Simulation summary

RuRhAl2 (space group Fm-3m), neutral Al-on-Rh antisite, 32-atom cell | hybrid DFT (HSE06) (remark: doubtful) | electronic DOS in a window of about ±0.4 eV centered on the Fermi energy 0.169 states/eV per atom
Lu4NiGa12 (space group Im-3m), Hf substituting for Lu, 1 in 8 | BLYP | electronic DOS in a window of about ±0.4 eV centered on the Fermi energy 0.289 states/eV per atom
Zr2Hf2S7Te (space group Pm) | SG4 | electronic DOS in a window of about ±0.4 eV centered on the Fermi energy 0.154 states/eV per atom
Ni3O8 (space group R-3) | hybrid DFT (HSE06) (remark: not the ground state) | electronic DOS in a window of about ±0.4 eV centered on the Fermi energy 0.168 states/eV per atom | spin polarisation of the electronic states near the Fermi level 99.93 % | largest local spin magnetic moment μ_spin 1.482 μB
ordered Ta0.5Nb0.5C (space group R3m), V_Nb^0, 28-atom cell | optB88-vdW | electronic DOS in a window of about ±0.4 eV centered on the Fermi energy 0.271 states/eV per atom
NbTa4CN4 (space group P3m1), Mo_Nb, 1 in 4 | LAK | electronic DOS in a window of about ±0.4 eV centered on the Fermi energy 0.263 states/eV per atom
CuCa2O3 (space group Immm) | r2SCAN+SOC | electronic DOS in a window of about ±0.4 eV centered on the Fermi energy 0.126 states/eV per atom
Ti3NTe (space group Cmcm), Zr substituting for Ti (site 2 of 2), 1 in 18 | DFT-PBEsol | electronic DOS in a window of about ±0.4 eV centered on the Fermi energy 0.698 states/eV per atom
W2Ta2Se7Te (space group Pm), Te_Ta^0 (next to 6 Se), 24-atom cell | r2SCAN+rVV10 | electronic DOS in a window of about ±0.4 eV centered on the Fermi energy 0.390 states/eV per atom
Y2PdCu3Ga4 (space group P-4m2), neutral Y vacancy, 30-atom cell | hybrid DFT (HSE06) | electronic DOS in a window of about ±0.4 eV centered on the Fermi energy 0.392 states/eV per atom
FeRuSrGe2 (space group I-4m2) | r2SCAN+rVV10 | electronic DOS in a window of about ±0.4 eV centered on the Fermi energy 0.458 states/eV per atom | spin polarisation of the electronic states near the Fermi level -14.87 % | largest local spin magnetic moment μ_spin 2.662 μB
Ti4InSbN2 (space group P-6m2), neutral In-on-Sb antisite, 32-atom cell | DFT-PBEsol | electronic DOS in a window of about ±0.4 eV centered on the Fermi energy 0.610 states/eV per atom
Zn3PtRhIrY3 (space group P3), Co_Rh, 1 in 6 | hybrid DFT (HSE06) | electronic DOS in a window of about ±0.4 eV centered on the Fermi energy 0.453 states/eV per atom
Zr5Ga3 (space group P63/mcm) | hybrid DFT (HSE06) | electronic DOS in a window of about ±0.4 eV centered on the Fermi energy 0.647 states/eV per atom
ZrHf3C3N (space group Cm), S_N (next to 3 Hf and 3 Zr), 1 in 6 | DFT (r2SCAN) | electronic DOS in a window of about ±0.4 eV centered on the Fermi energy 0.165 states/eV per atom
cabriite (SnCuPd2) | DFT (r2SCAN) | electronic DOS in a window of about ±0.4 eV centered on the Fermi energy 0.445 states/eV per atom